Computed values

With PBE+D3(BJ), we obtain for HfSSe in P3m1 (uniaxially strained by -3% along [0001]) (remark: without LO-TO splitting) an ω_max(Γ) of 305 cm⁻¹.